HSE06 on r2SCAN geometries run on In-Ga-Zn oxide (amorphous, 2:1:3 metal atomic ratio), O atom (bonded to 1 In, 1 Ga and 2 Zn; to 2 In and 2 Zn without the defect; 2.76 Å from the defect) at an O vacancy holding one H (charge -1; as H on metal; the missing O was bonded to 1 In and 2 Zn; nearest metals Zn at 1.9 Å, Zn at 2.2 Å, In at 2.4 Å, In at 2.8 Å and Zn at 3.1 Å) (remark: such values missed their lab check; a learned potential made the glass; it may ionize in a larger cell; metals trap two of the electrons, and in HSE06 such forms are almost never as stable as charge +1) finished: ¹⁷O quadrupolar coupling constant C_Q = -2.57 MHz